[harmonic transition-state theory on RPBE//rev-vdW-DF2] reaction Ti(N(CH3)2)2* → Ti(N(CH3)2)* + N(CH3)2* on Si/Ti-terminated Ti5Si3(0001) (remark: the program warned about an electronic state; its magnetic state may differ from rev-vdW-DF2's): log10(k_rev/s⁻¹) at 300 °C, per site at unit coverages = 10.1
[rev-vdW-DF2] CH2CNH* on Si-terminated IrSi(011) (setting with b < a < c): shortest adsorbate-to-substrate C–Si bond distance = 2.03 angstrom, shortest adsorbate-to-substrate C–Ir bond distance = 2.04 angstrom, shortest adsorbate-to-substrate N–Si bond distance = 1.82 angstrom, C–H bond distance in the adsorbate = 1.10 angstrom, carbon–carbon bond length in the adsorbate = 1.46 angstrom, C–N bond distance in the adsorbate = 1.34 angstrom